| Crystal | Space group | System | Method | Remark | Result | measured |
|---|---|---|---|---|---|---|
| orthorhombic thorium aluminum carbide Th₂Al₂C₃ | Pnnm | - | PET-MAD-S 1.6 (machine-learned potential) | - | atomic volume 15.5 Å3/atom | - |
| trigonal magnesium vanadium oxide MgV₂O₄ | P3m1 | titanium on the vanadium site (site 6 of 6), 1 in 12 | LDA | - | D(E) averaged from about 0.4 eV below to about 0.4 eV above EF 0.656 states/eV per atom; spin polarisation near the Fermi level 55.86 %; total magnetic moment per cell 20.23 Bohr magnetons; largest on-site spin moment 1.482 Bohr magnetons | - |
| 15R-SiC | - | cadmium on the silicon site (site 5 of 5), 1 in 35 | DD-RSH-CAM | doubtful: the run may have ended in a false, metastable or unconverged electronic or spin state | calculated largest energy gap near the Fermi level 1.835 eV; calculated electronic gap between occupied and empty levels 0.000 eV; largest on-site spin moment 0.354 Bohr magnetons | undoped SiC (15R, R3m): band gap 2.9 eV (300 K) |
| tetragonal intermetallic Pt₈Pd | I4/mmm | (110)-oriented surface, 11.7 Å film | EAM (force field) | - | γ_surf 2.33 J m-2 | - |
| monoclinic potassium iron titanium oxide KFeTi₂O₆ | C2/c | sulfur on the oxygen site (site 3 of 3), 1 in 24 | r2SCAN | not the ground state | total magnetic moment per cell 20 Bohr magnetons; largest on-site spin moment 3.806 Bohr magnetons | - |
| hexagonal KAs₄O₆Br | P6/mmm | - | LDA | - | calculated largest energy gap near the Fermi level 2.706 eV; calculated electronic gap between occupied and empty levels 2.706 eV | - |
| trigonal vanadium hafnium sulfide VHf₂S₆ | P3̄1m | - | rVV10 | - | magnetic moment 0.11 μ_B/atom | - |
| hexagonal barium gallium germanide BaGaGe | P6̄m2 | - | HISS+SOC | - | calculated band-gap energy 0.00 eV | - |
| monoclinic palladium nickel telluride Pd₂NiTe₆ | C2/m | (010)-oriented surface, 6.0 Å film | r2SCAN | - | calculated band-gap energy 0.00 eV | - |
| monoclinic ordered In₀.₅Al₀.₅S | C2/m | (110)-oriented surface, 15.2 Å film | r2SCAN | - | electron affinity (EA) 4.50 eV | - |
| tetragonal intermetallic CrIr₆Pd | P4/mmm | - | r2SCAN | - | atomic volume 14.1 Å3/atom | - |
| monoclinic ordered Mg₀.₁₂₅Cd₀.₁₂₅Hg₀.₅Zn₀.₂₅Te | Cm | - | PET-MAD-S 1.6 (machine-learned potential) | - | compression modulus 40 GPa | - |
| triclinic ordered In₀.₁₂₅Ga₀.₇₅Al₀.₁₂₅P | P1 | neutral missing gallium atom (site 4 of 6), 32-atom cell | vdW-DF-cx | - | calculated largest energy gap near the Fermi level 0.264 eV; calculated electronic gap between occupied and empty levels 0.000 eV | - |
| TiCo | Pm-3m | - | r2SCAN | - | D(E) averaged from about 0.4 eV below to about 0.4 eV above EF 0.641 states/eV per atom; spin polarisation near the Fermi level 63.44 %; largest on-site spin moment 1.389 Bohr magnetons | - |
| HfZr2O | C2 | - | BLYP | doubtful: it includes the strain energy of another functional's geometry | mixing energy relative to Zr₃O and Hf₃O in the P6322 structure 4.159 meV/atom | - |
| hexagonal MgSc₄C₂S | P6̄m2 | (112̄0)-oriented surface, 6.7 Å film | LDA | - | D(E) averaged from about 0.2 eV below to about 0.2 eV above EF 0.469 states/eV per atom | - |
| tetragonal ordered Cs₀.₅Rb₀.₅HCl₂ | I422 | (100)-oriented surface, 10.7 Å film | r2SCAN | - | ionization potential (IP) 7.20 eV | - |
| trigonal In₃Al₃P₂As₄ | P3m1 | silicon on the phosphorus site (next to 4 Al), 1 in 6 | HSE06 | doubtful: it includes the strain energy of another functional's geometry | ΔE_sub 2.49 eV | - |
| intermetallic YAu₂In | - | (112̄0) surface slab, about 9 Å thick (on the ordered crystal's own axes), with Cu for the outermost Au | HSE06 | - | calculated band-gap energy 0.00 eV | - |
| trigonal ordered CdSe₀.₁₂₅Te₀.₈₇₅ | P3m1 | chlorine on the selenium site, 1 in 4 | HSE06 | doubtful | total magnetic moment per cell 0.000 Bohr magnetons; largest on-site spin moment 0.000 Bohr magnetons | - |
| monoclinic NaBaBO₃ | C2/m | - | WC | - | formation enthalpy -2.75 eV per atom | - |
| rhombohedral CdInSbS | R3m | (112̄0)-oriented surface, 8.8 Å film | r2SCAN+SOC | - | ionization potential (IP) 5.27 eV | - |
| monoclinic intermetallic YIr₃ | C2/m | (100)-oriented surface, 8.6 Å film | HSE06 | - | calculated band-gap energy 0.00 eV | bulk YIr3 (R-3m): band gap 0 eV (a metal, no gap) |
| tetragonal iron boride Fe₂B | I4/mcm | magnesium on the iron site, 1 in 16 | PBEsol+DMFT | - | max. long-lived d moment (PM state) 0.968 Bohr magnetons; instantaneous d-shell moment (maximum over sites) 1.968 Bohr magnetons | - |
| rhombohedral intermetallic SrCa₂Zn₂Ga₂ | R3̄m | neutral interstitial gallium, 28-atom cell | PBEsol | - | D(E) averaged from about 0.4 eV below to about 0.4 eV above EF 0.419 states/eV per atom | - |
| orthorhombic tungsten chromium boride WCrB | Immm | (100)-oriented surface, 4.6 Å film | HSE06 | - | E_vac − EF 4.38 eV | - |
| hexagonal ordered Zr₀.₅Ti₀.₅B₂ | P6/mmm | (112̄0)-oriented surface, 9.3 Å film | HSE12s | - | D(E) averaged from about 0.2 eV below to about 0.2 eV above EF 0.339 states/eV per atom | - |
| V2Pd | P4/nmm | (100) surface, 7.4 Å film | r2SCAN | doubtful | magnetic moment 0.51 μ_B/atom | - |
| tetragonal intermetallic U₂Co₂In | P4/mbm | zinc on the indium site, 16.7% Zn | SG4 | - | D(E) averaged from about 0.4 eV below to about 0.4 eV above EF 1.887 states/eV per atom | - |
| GaAlB2P4 | Cm | (010) surface, 3.5 Å film | HSE06 | - | calculated Eg (direct) 2.306 eV | - |
| Ti3In | P4/mmm | - | HSE06 | - | D(E) averaged from about 0.4 eV below to about 0.4 eV above EF 0.731 states/eV per atom | - |
| stannite Cu₂CdGeSe₄ | I4̄2m | - | PBEsol+D3(BJ) | - | calculated electronic gap between occupied and empty levels 0.000 eV | - |